First-principles data

Formula & Case & Method & Remark & Result \\
\hline
the aqueous cleavage of the Si-O bond of Si(NH2)3-OSiH3 (a cluster model of silicon oxynitride) by acid hydrolysis with H3O⁺ & 3 further explicit waters, etchant at 1 mol/L, associative path & ωB97M-V/C-PCM//B3LYP-D4 & this method missed its lab check; the change with temperature is unreliable; probably overstates the barrier, as another protonated group would leave first & per-bond log10 TST rate (rate in s⁻¹) for 1 M etchant at T = 80 °C -3.1; per-bond log10 TST rate (rate in s⁻¹) for 1 M etchant at T = 160 °C -0.3 \\
wet-etch step in which aqueous OH⁻ breaks the Ge-H bond of SiGe (modeled as the cluster Ge(SiH$_{3}$)(OH)$_{2}$-H) & with 3 extra explicit water molecules and 1 M etchant, via an associative route & DLPNO-CCSD(T)/CBS//B3LYP-D4 plus ωB97M-V/SMD solvation & this method missed its lab check; the change with temperature is unreliable; ωB97M-V's barriers for Ge and SiGe are far above those from measured etch rates & per-bond log10 TST rate (rate in s⁻¹) for 1 M etchant at T = 80 °C -3.3 \\
Ge–H oxidation in Ge(SiH$_{3}$)(OH)$_{2}$–H (SiGe model cluster) by HO$_{2}$⁻(aq) & +3 explicit H2O, 1 M etchant, 1-step oxidation & LC-ωPBE-D3(BJ)/SMD//B3LYP-D4 & this method missed its lab check; the change with temperature is unreliable; ωB97M-V's barriers for Ge and SiGe are far above those from measured etch rates & per-bond log10 TST rate (rate in s⁻¹) for 1 M etchant at T = 80 °C -7.3 \\
the aqueous oxidation of the Ge-H bond of Ge(GeH3)(OH)2-H (a cluster model of germanium) by HO2⁻ & 3 further explicit waters, etchant at 1 mol/L, multistep oxidation & LC-ωPBE-D3(BJ)/SMD//B3LYP-D4 & this method missed its lab check; the change with temperature is unreliable; ωB97M-V's barriers for Ge and SiGe are far above those from measured etch rates & per-bond log10 TST rate (rate in s⁻¹) for 1 M etchant at T = 80 °C -8.1 \\
aqueous cleavage of the Si-C bond of Si(OH)3-CH2NH2 (a cluster model of a low-k film, as made or after a plasma) by acid hydrolysis with H3O⁺ & with 3 extra explicit water molecules and 1 M etchant, via an associative route & r2SCAN-D4/SMD//B3LYP-D4 & this method missed its lab check; the change with temperature is unreliable & per-bond log10 TST rate (rate in s⁻¹) for 1 M etchant at T = 80 °C -9.8; per-bond log10 TST rate (rate in s⁻¹) for 1 M etchant at T = 160 °C -5.7 \\
the aqueous cleavage of the Ge-O bond of Ge(GeH3)3-OH (a cluster model of germanium) by F⁻ & 3 further explicit waters, etchant at 1 mol/L, associative path & ωB97M-V/C-PCM//B3LYP-D4 & this method missed its lab check; the change with temperature is unreliable & per-bond log10 TST rate (rate in s⁻¹) for 1 M etchant at T = 80 °C 0.7 \\
Ge–O bond cleavage in GeF$_{3}$-OSiH$_{3}$ (a cluster model of SiGe oxide) by HF and H$_{3}$O⁺ in aqueous solution & 3 extra explicit H2O, [preassociated etchant] = 1 M, associative mechanism & PBE0-D3(BJ)/SMD//B3LYP-D4 & this method missed its lab check; the change with temperature is unreliable; rough, as its top isn't a saddle & log10 of the per-bond transition state theory rate in s⁻¹ at 80 °C with 1 M preformed etchant complex 5.5 \\
the aqueous cleavage of the Si-O bond of Si(OH)3-OSiH3 (a cluster model of SiO2) by two HF & 3 further explicit waters, etchant at 1 mol/L, its parts already together, associative path & LC-ωPBE-D3(BJ)/SMD//B3LYP-D4 & this method missed its lab check; the change with temperature is unreliable & log10 of the per-bond transition state theory rate in s⁻¹ at 80 °C with 1 M preformed etchant complex 1.9 \\
HF$_{2}$⁻ attack on SiH(SiH$_{3}$)$_{2}$–Cl (molecular model of silicon after a halogen etch) in water with rupture of the Si–Cl bond & with 3 extra explicit water molecules and 1 M etchant, via an associative route & LC-ωPBE-D3(BJ)/SMD//B3LYP-D4 & this method missed its lab check; the change with temperature is unreliable; rough, as its top isn't a saddle & per-bond log10 TST rate (rate in s⁻¹) for 1 M etchant at T = 80 °C 5.6 \\
aqueous cleavage of the Si-O bond of SiF2-O in the ring SiF2O(SiH2O)4 (a cluster model of SiO2) by water & 3 additional explicit water molecules, pure water, associative mechanism & r2SCAN-D4/SMD//B3LYP-D4 & this method missed its lab check; the change with temperature is unreliable & log10 of the per-bond transition state theory rate in s⁻¹ at 80 °C in pure H2O 5.7; log10 of the per-bond transition state theory rate in s⁻¹ at 160 °C in pure H2O 5.4 \\
the aqueous cleavage of the Si-Si bond of Si(OH)3-SiH3 (a cluster model of silicon) by NH3 & 3 further explicit waters, etchant at 1 mol/L, associative path & PBE0-D3(BJ)/SMD//B3LYP-D4 & this method missed its lab check; the change with temperature is unreliable & per-bond log10 TST rate (rate in s⁻¹) for 1 M etchant at T = 80 °C -3.1 \\
aqueous cleavage of the Si-O bond of Si(CH2SiH3)(OH)2-OSiH3 (a cluster model of a low-k film or a silane's monolayer) by HF with H3O⁺ & 3 extra explicit H2O, [preassociated etchant] = 1 M, associative mechanism & PBE0-D3(BJ)/SMD//B3LYP-D4 & this method missed its lab check; the change with temperature is unreliable & log10 of the per-bond transition state theory rate in s⁻¹ at 80 °C with 1 M preformed etchant complex -0.2 \\
the aqueous cleavage of the Ge-Si bond of GeH2(OH)-SiH3 (a cluster model of SiGe) by HF & 3 further explicit waters, etchant at 1 mol/L, direct path with no adduct & PBE0-D3(BJ)/SMD//B3LYP-D4 & this method missed its lab check; the change with temperature is unreliable; ωB97M-V's barriers for Ge and SiGe are far above those from measured etch rates & per-bond log10 TST rate (rate in s⁻¹) for 1 M etchant at T = 80 °C -10.0 \\
the aqueous cleavage of the Si-O bond of SiF3-OSiH3 (a cluster model of SiO2) by HCl & 3 further explicit waters, etchant at 1 mol/L, its parts already together, associative path & DLPNO-CCSD(T)/CBS//B3LYP-D4 plus ωB97M-V/SMD solvation & this method missed its lab check; the change with temperature is unreliable & log10 of the per-bond transition state theory rate in s⁻¹ at 80 °C with 1 M preformed etchant complex -1.1 \\
the aqueous cleavage of the Ge-Si bond of Ge(SiH3)2F-SiH3 (a cluster model of SiGe) by water & 3 further explicit waters, in pure water, associative path & ωB97M-V/C-PCM//B3LYP-D4 & this method missed its lab check; the change with temperature is unreliable; ωB97M-V's barriers for Ge and SiGe are far above those from measured etch rates & log10 of the per-bond transition state theory rate in s⁻¹ at 80 °C in pure H2O -14.3; log10 of the per-bond transition state theory rate in s⁻¹ at 160 °C in pure H2O -10.8 \\
rupture of the Si–O bond of SiF$_{3}$-OB(OH)$_{2}$ (a molecular model of borosilicate glass) by the OH⁻ anion in water & with 3 extra explicit water molecules and 1 M etchant, via an associative route & DLPNO-CCSD(T)/CBS//B3LYP-D4 plus ωB97M-V/SMD solvation & this method missed its lab check; the change with temperature is unreliable & per-bond log10 TST rate (rate in s⁻¹) for 1 M etchant at T = 80 °C 0.9 \\
Si-N bond breaking by H2O (NH$_{3}$-assisted, aqueous, Si3N4 cluster model Si(OH)$_{3}$-N(SiH$_{3}$)$_{2}$) & with 3 extra explicit water molecules and 1 M etchant, via an associative route & ωB97M-V/C-PCM//B3LYP-D4 & this method missed its lab check; the change with temperature is unreliable; ωB97M-V's Si-N barriers are far below those from measured etch rates & per-bond log10 TST rate (rate in s⁻¹) for 1 M etchant at T = 80 °C -0.8 \\
cleavage of the Mo–O bond by aqueous F⁻ in the MoO$_{2}$(OH)-OMoO$_{2}$OH cluster model of MoO$_{3}$ & 1 M etchant, 3 more waters treated explicitly, bond from the metal to the incoming group forms first & PBE0-D3(BJ)/SMD//B3LYP-D4 & this method missed its lab check; the change with temperature is unreliable; the vibrations don't confirm a saddle; the metal has fewer neighbors than in many solids, so may react far more easily than its film; the metal may hold too few waters; ωB97M-V's barriers on metals are below measured ones; forms with a further bridge, which can be much lower, were left out & per-bond log10 TST rate (rate in s⁻¹) for 1 M etchant at T = 80 °C 8.8 \\
the aqueous cleavage of the Si-N bond of Si(NHSiH3)F2-NHSiH3 (a cluster model of silicon nitride) by HF2⁻ & 3 further explicit waters, etchant at 1 mol/L, associative path & ωB97M-V/C-PCM//B3LYP-D4 & this method missed its lab check; the change with temperature is unreliable; ωB97M-V's Si-N barriers are far below those from measured etch rates & per-bond log10 TST rate (rate in s⁻¹) for 1 M etchant at T = 80 °C 6.2 \\
the aqueous cleavage of the Zr-O bond of Zr(OH)3-OZr(OH)3 (a cluster model of ZrO2) by F⁻ & 3 further explicit waters, etchant at 1 mol/L, a path on which the metal first binds the new group & LC-ωPBE-D3(BJ)/SMD//B3LYP-D4 & this method missed its lab check; the change with temperature is unreliable; the metal has fewer neighbors than in many solids, so may react far more easily than its film; the metal may hold too few waters; ωB97M-V's barriers on metals are below measured ones; forms with a further bridge, which can be much lower, were left out & per-bond log10 TST rate (rate in s⁻¹) for 1 M etchant at T = 80 °C 5.2 \\
the aqueous oxidation of the Ge-H bond of GeH(GeH3)2-H (a cluster model of germanium) by H2O2 & 1 further explicit water, etchant at 1 mol/L, one-step oxidation & ωB97M-V/C-PCM//B3LYP-D4 & this method missed its lab check; the change with temperature is unreliable; B3LYP-D4 and ωB97M-V disagree, so the saddle may be misplaced; probably too high, as this functional overestimates saddles with a long O-O bond; ωB97M-V's barriers for Ge and SiGe are far above those from measured etch rates & per-bond log10 TST rate (rate in s⁻¹) for 1 M etchant at T = 80 °C -14.4 \\
hydrolytic cleavage of the Si–H bond in SiH$_{2}$(SiH$_{3}$)-H (a cluster representing silicon) in liquid water & adduct-free direct route in pure H₂O, 3 explicit waters in addition to the reactants & DLPNO-CCSD(T)/CBS//B3LYP-D4 plus ωB97M-V/SMD solvation & this method missed its lab check; the change with temperature is unreliable & log10 of the per-bond transition state theory rate in s⁻¹ at 80 °C in pure H2O -10.1; log10 of the per-bond transition state theory rate in s⁻¹ at 160 °C in pure H2O -7.4 \\
Sc-O bond breaking by HCl(aq) in Sc$_{2}$O$_{3}$ modeled as a Sc(OH)$_{2}$(H$_{2}$O)-OSc(OH)$_{2}$(H$_{2}$O) cluster & 1 M pre-complexed etchant, +3 explicit H2O, new metal-ligand bond forms first & PBE0-D3(BJ)/SMD//B3LYP-D4 & this method missed its lab check; the change with temperature is unreliable; the metal has fewer neighbors than in many solids, so may react far more easily than its film; the metal may hold too few waters; ωB97M-V's barriers on metals are below measured ones; forms with a further bridge, which can be much lower, were left out & log10 of the per-bond transition state theory rate in s⁻¹ at 80 °C with 1 M preformed etchant complex 5.0 \\
Ga–N bond cleavage by aqueous HF in [Ga(OH)$_{3}$–NH$_{2}$]⁻ (a cluster model of GaN in alkaline solution) & 1 M etchant, 3 more waters treated explicitly, bond from the metal to the incoming group forms first & r2SCAN-D4/SMD//B3LYP-D4 & this method missed its lab check; the change with temperature is unreliable; the metal has fewer neighbors than in many solids, so may react far more easily than its film; the metal may hold too few waters; ωB97M-V's barriers on metals are below measured ones & per-bond log10 TST rate (rate in s⁻¹) for 1 M etchant at T = 80 °C 9.8 \\
the aqueous oxidation of the Ge-Si bond of GeH2(SiH3)-SiH3 (a cluster model of SiGe) by H2O2 with H3O⁺ & 3 further explicit waters, etchant at 1 mol/L, its parts already together, one-step oxidation & PBE0-D3(BJ)/SMD//B3LYP-D4 & this method missed its lab check; the change with temperature is unreliable; ωB97M-V's barriers for Ge and SiGe are far above those from measured etch rates & log10 of the per-bond transition state theory rate in s⁻¹ at 80 °C with 1 M preformed etchant complex -6.4 \\
the aqueous cleavage of the Ge-Si bond of GeH(OH)2-SiH3 (a cluster model of SiGe) by water & 3 further explicit waters, in pure water, direct path with no adduct & LC-ωPBE-D3(BJ)/SMD//B3LYP-D4 & this method missed its lab check; the change with temperature is unreliable; ωB97M-V's barriers for Ge and SiGe are far above those from measured etch rates & log10 of the per-bond transition state theory rate in s⁻¹ at 80 °C in pure H2O -14.7; log10 of the per-bond transition state theory rate in s⁻¹ at 160 °C in pure H2O -11.2 \\
the aqueous cleavage of the In-N bond of In(OH)2(H2O)-NHIn(OH)2(H2O) (a cluster model of InN) by F⁻ & 3 further explicit waters, etchant at 1 mol/L, a path on which the metal first binds the new group & LC-ωPBE-D3(BJ)/SMD//B3LYP-D4 & this method missed its lab check; the change with temperature is unreliable; the metal has fewer neighbors than in many solids, so may react far more easily than its film; the metal may hold too few waters; ωB97M-V's barriers on metals are below measured ones; forms with a further bridge, which can be much lower, were left out & per-bond log10 TST rate (rate in s⁻¹) for 1 M etchant at T = 80 °C 2.0 \\
hydrolytic cleavage of the silicon–carbon bond in Si(OH)$_{2}$F-CH$_{2}$SiH$_{3}$ (a molecular model for SiC or SiCO) by H$_{3}$O⁺ in aqueous acid & 3 additional explicit water molecules, 1 M etchant, direct pathway without adduct formation & ωB97M-V/C-PCM//B3LYP-D4 & this method missed its lab check; the change with temperature is unreliable; probably too high, as the hydronium must stay beside the bond & per-bond log10 TST rate (rate in s⁻¹) for 1 M etchant at T = 80 °C -13.9; per-bond log10 TST rate (rate in s⁻¹) for 1 M etchant at T = 160 °C -10.8 \\
the aqueous cleavage of the Si-O bond of Si(OSi(OH)3)(OH)2-OSi(OH)3 (a cluster model of SiO2) by H3PO4 & 3 further explicit waters, etchant at 1 mol/L, associative path & ωB97M-V/C-PCM//B3LYP-D4 & this method missed its lab check; the change with temperature is unreliable & per-bond log10 TST rate (rate in s⁻¹) for 1 M etchant at T = 80 °C 0.7; per-bond log10 TST rate (rate in s⁻¹) for 1 M etchant at T = 160 °C 0.6 \\
reaction of F⁻(aq) with the low-k SiOCH model cluster Si(CH$_{3}$)$_{2}$F-OSiH$_{3}$ that breaks the Si–O bond & with 3 extra explicit water molecules and 1 M etchant, via an associative route & LC-ωPBE-D3(BJ)/SMD//B3LYP-D4 & this method missed its lab check; the change with temperature is unreliable & per-bond log10 TST rate (rate in s⁻¹) for 1 M etchant at T = 80 °C -1.0 \\
Ge-S bond breaking by HF(aq) in GeS$_{2}$ modeled as a GeH$_{2}$(OH)-SGeH$_{3}$ cluster & with 3 extra explicit water molecules and 1 M etchant, via an associative route & r2SCAN-D4/SMD//B3LYP-D4 & this method missed its lab check; the change with temperature is unreliable & per-bond log10 TST rate (rate in s⁻¹) for 1 M etchant at T = 80 °C 2.4 \\
the aqueous cleavage of the Si-O bond of Si(OH)F2-OSiH3 (a cluster model of SiO2) by NH2OH (by its O) & 3 further explicit waters, etchant at 1 mol/L, associative path & DLPNO-CCSD(T)/CBS//B3LYP-D4 plus ωB97M-V/SMD solvation & this method missed its lab check; the change with temperature is unreliable & per-bond log10 TST rate (rate in s⁻¹) for 1 M etchant at T = 80 °C -0.5 \\